Computed values

- pyrite-type ZnO2, B on the Zn site, 1 of 8 replaced: DFT (LDA) computed highest occupied to lowest unoccupied eigenvalue gap 0.488 eV
- hexagonal Pd6BaSb4 (No. 187), arsenic-on-antimony substitution (As_Sb) (9-fold site), on 1 of 12 sublattice sites: r2SCAN-L density of states within about 0.4 eV of the Fermi energy 0.502 states/eV per atom
- (11-20)-oriented hexagonal Sn3TiSr surface (No. 194), 10.4 Å slab: hybrid DFT (HSE06) (remark: doubtful: it includes the strain energy of another functional's geometry) γ_surf 1.02 J/m²
- orthorhombic NiMgSi (No. 62): DFT (r2SCAN) V/N 14.1 Å³ per atom